First-principles data

| compound | space group | system | method | remark | result |
|---|---|---|---|---|---|
| Mg14GaSn | P-6m2 | neutral Mg-site vacancy (next to 2 Ga and 10 Mg), 32-site supercell | MS-PBEl | - | D(E) averaged from about 0.4 eV below to about 0.4 eV above EF 0.404 states/eV per atom |
| Sn2Pt3S3Se7 | P3m1 | - | mBEEF | - | D(E) averaged from about 0.4 eV below to about 0.4 eV above EF 0.103 states/eV per atom |
| VCoSi | P-62m | neutral Si-site vacancy (next to 3 Co and 6 V), 27-site supercell | mBEEF | - | D(E) averaged from about 0.4 eV below to about 0.4 eV above EF 0.703 states/eV per atom; DOS spin polarization near EF 18.61 %; net magnetic moment of the simulation cell (spin only) 9.381 Bohr magnetons; maximum spin magnetic moment on a single atom 1.254 Bohr magnetons |
| NbW4CN4 | P3m1 | substitutional P on the N site (site 3 of 4), 8.33% P substitution | OFR2 | - | D(E) averaged from about 0.4 eV below to about 0.4 eV above EF 0.403 states/eV per atom |
| ScTiIrNi | F-43m | neutral Sc-site vacancy, 32-site supercell | r2SCAN+rVV10 | - | D(E) averaged from about 0.4 eV below to about 0.4 eV above EF 0.767 states/eV per atom |
| ZrIrGa5 | P4/mmm | - | r2SCAN meta-GGA | - | D(E) averaged from about 0.4 eV below to about 0.4 eV above EF 0.345 states/eV per atom |
| Nb3B2 | P4/mbm | substitutional Cd on the Nb site (12-fold site), 1-in-18 replacement | r2SCAN meta-GGA | - | D(E) averaged from about 0.4 eV below to about 0.4 eV above EF 0.321 states/eV per atom |
| ordered BaMg0.75Cd0.25 | Im-3m | - | DFT-LDA | - | D(E) averaged from about 0.4 eV below to about 0.4 eV above EF 0.940 states/eV per atom |
| Ti4MoRu3 | P4/mmm | - | MS-PBEl | - | D(E) averaged from about 0.4 eV below to about 0.4 eV above EF 0.546 states/eV per atom |
| PbO2 | Pnma | substitutional Zr on the Pb site, 1-in-8 replacement | DFT (PBEsol) | doubtful: the average over energy may be far from the value at the Fermi level itself, and can even change the other way | D(E) averaged from about 0.4 eV below to about 0.4 eV above EF 0.428 states/eV per atom |
| IrIn3 | P42/mnm | substitutional Hg on the In site (2-fold site), 1-in-24 replacement | r2SCAN+SOC | - | D(E) averaged from about 0.4 eV below to about 0.4 eV above EF 0.315 states/eV per atom |
| ZrPtIn2 | P4/mmm | - | r2SCAN-L | - | D(E) averaged from about 0.4 eV below to about 0.4 eV above EF 0.455 states/eV per atom |
| TiMo2RuN4 | P-3m1 | - | rev-vdW-DF2 | - | D(E) averaged from about 0.4 eV below to about 0.4 eV above EF 0.631 states/eV per atom |
| CaMg2Rh | Cmcm | - | r2SCAN meta-GGA | - | D(E) averaged from about 0.4 eV below to about 0.4 eV above EF 0.449 states/eV per atom |
| MnCo3Ga4 | P4/mmm | substitutional Ir on the Co site (8-fold site), 1-in-12 replacement | r2SCAN meta-GGA | doubtful: the cells may be in different spin or electronic states, so their differences needn't come from the stated change | D(E) averaged from about 0.4 eV below to about 0.4 eV above EF 0.454 states/eV per atom; DOS spin polarization near EF -8.24 %; net magnetic moment of the simulation cell (spin only) 16.27 Bohr magnetons |
| Sc2Fe3Ir | R-3m | - | HSE06 hybrid DFT | - | D(E) averaged from about 0.4 eV below to about 0.4 eV above EF 0.293 states/eV per atom; DOS spin polarization near EF -6.20 %; maximum spin magnetic moment on a single atom 3.071 Bohr magnetons |
| Y6Te3Se2 | C2/m | - | r2SCAN meta-GGA | - | D(E) averaged from about 0.4 eV below to about 0.4 eV above EF 0.570 states/eV per atom |
| ordered W0.5Mo0.5Si0.5Ge1.5 | Amm2 | - | r2SCAN+SOC | - | D(E) averaged from about 0.4 eV below to about 0.4 eV above EF 0.180 states/eV per atom |
| Ni7B3 | P63mc | neutral Ni-site vacancy (site 1 of 3), 40-site supercell | HSEsol | - | D(E) averaged from about 0.4 eV below to about 0.4 eV above EF 0.326 states/eV per atom |
| Cu2CdPbTe4 | Fmm2 | - | WC | - | D(E) averaged from about 0.4 eV below to about 0.4 eV above EF 0.355 states/eV per atom |
| Mg4IrPdGe2 | P-6m2 | substitutional Sn on the Ge site (next to 3 Ir), 25% Sn substitution | DFT (PBEsol) | - | D(E) averaged from about 0.4 eV below to about 0.4 eV above EF 0.212 states/eV per atom |
| HfNbV2C4 | R3m | substitutional Mn on the vanadium site (site 1 of 4), 8.33% Mn substitution | r2SCAN+rVV10 | - | D(E) averaged from about 0.4 eV below to about 0.4 eV above EF 0.397 states/eV per atom; DOS spin polarization near EF 0.56 %; net magnetic moment of the simulation cell (spin only) 2.919 Bohr magnetons; maximum spin magnetic moment on a single atom 2.621 Bohr magnetons |
| RuTlOCl4 | - | substitutional S on the Cl site in a sheet, 1-in-16 replacement | HISS | - | D(E) averaged from about 0.4 eV below to about 0.4 eV above EF 0.181 states/eV per atom |
| Ti5Ru4Al | P4/mmm | neutral Al-site vacancy, 40-site supercell | HSE06 hybrid DFT | - | D(E) averaged from about 0.4 eV below to about 0.4 eV above EF 0.274 states/eV per atom |
| L21 Co2FeAl | - | substitutional Ag on the Fe site, 1-in-8 replacement | DFT (PBEsol) | - | D(E) averaged from about 0.4 eV below to about 0.4 eV above EF 0.523 states/eV per atom; DOS spin polarization near EF -6.45 %; net magnetic moment of the simulation cell (spin only) 33.95 Bohr magnetons; maximum spin magnetic moment on a single atom 2.745 Bohr magnetons |
| Ca3Mg2Au3 | P63/mcm | neutral Au-site vacancy, 32-site supercell | AM05 | - | D(E) averaged from about 0.4 eV below to about 0.4 eV above EF 0.557 states/eV per atom |
| NiCu2In | P4/mmm | substitutional Cd on the In site, 1-in-8 replacement | DFT (PBEsol) | - | D(E) averaged from about 0.4 eV below to about 0.4 eV above EF 0.439 states/eV per atom |
| Sr2Fe3O3Se2 | Pbam | substitutional Sb on the Se site, 1-in-8 replacement | WC | - | D(E) averaged from about 0.4 eV below to about 0.4 eV above EF 0.544 states/eV per atom; DOS spin polarization near EF -56.66 %; net magnetic moment of the simulation cell (spin only) 45.84 Bohr magnetons; maximum spin magnetic moment on a single atom 3.466 Bohr magnetons |
| Cu3SbSe4 | Pmn21 | substitutional Te on the Se site (site 1 of 3), 1-in-16 replacement | r2SCAN+SOC | - | D(E) averaged from about 0.4 eV below to about 0.4 eV above EF 0.349 states/eV per atom |
| LaNiSb2 | P4/nmm | neutral Sb-on-Ni antisite defect, 32-site supercell | DFT (PBEsol) | - | D(E) averaged from about 0.4 eV below to about 0.4 eV above EF 0.580 states/eV per atom |
| Ti6PdBi | Pm-3 | - | r2SCAN+SOC | - | D(E) averaged from about 0.4 eV below to about 0.4 eV above EF 1.019 states/eV per atom |
| Ba4Ca3Mg | P4/mmm | neutral H at an interstitial site, 32-site supercell | HISS | - | D(E) averaged from about 0.4 eV below to about 0.4 eV above EF 1.067 states/eV per atom |